Calculated properties

MnP-type NiGe / PBEsol / density of states within about 0.2 eV of the Fermi energy: 0.326 states/eV per atom
tetragonal BaPbSn2O6 (space group P4/mmm), uniaxial strain ε = -1% along [110] / HSE06@PBE / theoretical direct gap Eg,dir: 3.092 eV